GGA-PBE predicts that a 2D form of ordered SnSe0.75S0.25Te (+2% in-plane biaxial strain) has a mean in-plane stress, positive in tension of 1.099 N/m.